We ran r2SCAN on HSE06 geometries on Si at the Hf position in HfZrO4 (Pc, #7) (polar orthorhombic phase, Hf and Zr in alternate (001) planes, charge -1, spin 1/2, about C1 symmetry, nucleus: Zr with 7 O at 2.09 to 2.29 Å, 3.34 Å from the atom with the most spin) and found that its quadrupole coupling eQVzz/h of ⁹¹Zr is 19.5 MHz and its net spin on the atom (in its Voronoi cell) is 0.005 electrons.